Calculated properties

Q: What does RPBE//rev-vdW-DF2 give for the reaction BH3* → BH2* + H* on Ir(111) precovered with 2.5 Me-amd per nm² (1.61 nm² cell, Me-amd: N,N'-dimethylacetamidinate) (remark: no saddle was found on the path; further bonds break past the saddle; the top lies below the separated reactants or products)?
A: The forward barrier on the proposed reaction coordinate, measured from the adsorbed reactant is 0.01 eV and the maximum energy along the proposed path relative to the separately adsorbed products is -0.34 eV.

Task: estimate the r2SCAN with half a core hole result for an O atom (neighbours Zn at 1.96 Å (which has 4 O), In at 2.09 Å (5 O), In at 2.13 Å (6 O), In at 2.40 Å (6 O)) in amorphous In-Ga-Zn-O (In:Ga:Zn = 2:1:3) (defect-free, melt-quenched sample 6, broadened by 1 eV, energy scale aligned to the experimental peak of ZnO) (remark: such values missed their lab check; a learned potential made the glass).
Answer: X-ray absorption onset E_onset at the O K edge (0.25 Mb criterion) 531.48 eV, spectral centroid Ec of the oxygen K-edge absorption in the range 528 to 548 eV 538.59 eV, O K-edge NEXAFS peak position (1st of 3) 532.9 eV, O K-edge NEXAFS peak energy (2nd peak out of 3) 536.4 eV and oxygen K-edge NEXAFS peak position (3rd peak out of 3) 546.9 eV

Q: What does r²SCAN give for an O atom (bonded to 2 In and 1 Ga; 2.96 Å from the defect) at interstitial H (charge -1; as a hydroxyl; nearest metals Zn at 2.4 Å, In at 2.5 Å, Zn at 2.7 Å, In at 2.8 Å and In at 3.0 Å) in amorphous In-Ga-Zn-O (In:Ga:Zn = 4:1:1) (remark: not checked against measurements; a learned potential made the glass; it may ionize in a larger cell; metals trap two of the electrons, and in HSE06 such forms are almost never as stable as charge +1; without the cell's charged background, about 0.2 eV higher per unit of positive charge; with the core hole its sign may differ)?
A: The initial-state ΔBE(O 1s) vs. the O mean in the defect-free film is -0.27 eV and the initial-state chemical shift of the O 1s XPS binding energy from the same atom's defect-free value is 0.06 eV.

Q: What does optB88-vdW//rev-vdW-DF2 give for SiH3CH3(ads) → SiH2CH3(ads) + H(ads) on tetragonal MoSi2(110) (Mo/Si termination) (remark: not checked against measurements)?
A: The energy of reaction with all species adsorbed separately is -0.03 eV.